Computed values

Within transition-state theory on optB88-vdW//r²SCAN+rVV10, the reaction O-[C3H9Si]* + Zr(NMe2)4 → O-Zr(NMe2)3* + [C3H9Si]NMe2 (Zr(NMe2)4 = tetrakis(dimethylamido)zirconium) at a full inhibitor layer of (dimethylamino)trimethylsilane (bound by SiMe3(NMe2) + H* → SiC3H9* + C2H7N; 2.8 per nm²) on a-SiO₂ with a surface OH coverage of 4.1 per nm² (lateral cell area 1.45 nm², under 10 Pa of gas) (remark: not checked against measurements; one patch of a glass that a learned potential made; the slab has a lower form; with estimated vibrations) is found to have a log10 of the first-order rate constant for reaction of the adsorbed species, in s⁻¹, at 250 °C of -12.8.